Calculated properties

crystal; symmetry; system; functional; surface energy [J m-2]
CaB6; Pm-3m; (110) surface, 14.6 Å film; r2SCAN; 3.13